SevenNet-l3i5 (machine-learned potential) predicts that Si₃GeC₂ in P2₁, no. 4 has a mean atomic volume of 14.6 Å³/atom.